C10H20CaN2O8S2 (space group P-1) / r2SCAN+rVV10 / E_exf (unrelaxed layer) 33.9 meV Å⁻² / interlayer distance in the bulk crystal 6.89 Å / shortest interatomic distance between layers 1.94 Å
monoclinic ZrO2 (space group P21/c), Sr–Sr defect pair (Sr(Zr)–Sr(Zr)) / hybrid DFT (HSE06) (remark: the host may rearrange around Sr_Zr–Sr_Zr(0); the host may rearrange around Sr_Zr(0)) / binding energy (Sr(Zr)⁰ + Sr(Zr)⁰ -> (Sr(Zr)-Sr(Zr))⁰, energy released on pairing) 1.41 eV